First-principles data

At the PET-MAD-S 1.6 (machine-learned potential) level, Mo4W3Nb2 in P-3m1 shows a lowest zone-center optical phonon frequency (negative if imaginary) of 100.8 cm⁻¹. According to AM05, gamma-Si3N4 in Fd-3m has a lowest zone-center optical phonon frequency (negative if imaginary) of 311.4 cm⁻¹. At the r2SCAN level, Sn5GeSi3C in Cm (at 0.5 gigapascals) shows a lowest zone-center optical phonon frequency (negative if imaginary) of 54.68 cm⁻¹. At the HISS level, Li3Ca2 in P-3m1 shows a lowest zone-center optical phonon frequency (negative if imaginary) of 89.63 cm⁻¹. According to r²SCAN+rVV10, PdTeO3 in P21/m (biaxially strained by -1% in the (001) plane) has a lowest zone-center optical phonon frequency (negative if imaginary) of 86.49 cm⁻¹. At the r2SCAN level, AgSeF6 in Fm-3m shows a lowest zone-center optical phonon frequency (negative if imaginary) of 24.57 cm⁻¹. At the r2SCAN level, Co2SbAsS2 in P21 (uniaxial strain ε = +1% along [001]) shows a lowest zone-center optical phonon frequency (negative if imaginary) of 128.1 cm⁻¹. At the HSE06 level, VPt3 in Pm-3m (+2% uniaxial strain along [111]) shows a lowest zone-center optical phonon frequency (negative if imaginary) of 114.9 cm⁻¹.